Simulation summary

Within r²SCAN, LaYRh2As2 (space group Imm2, #44) (superlattice period 1 + 1) is found to have a mean distance from Y to its 12 nearest neighbours of 3.165 Å.